Computed values

Crystal & Case & Method & Remark & Bader effective charge of the Ca being attacked [e] & Bader charge q(O) of the leaving atom [e] \\
\hline
non-crystalline CaMgSi₂O₆ & reaction Ca-O + H2O → Ca-OH + H-O of one molecule with one Ca-O bond, at one 2.27 Å bond picked as typical, with the attacked Ca bonded to 6 O, and the leaving O to 1 Si and 2 Ca at angles of 117° and 135° to the bond, before the molecule comes & r2SCAN+rVV10 & a learned potential made the glass & 1.62 & -1.59 \\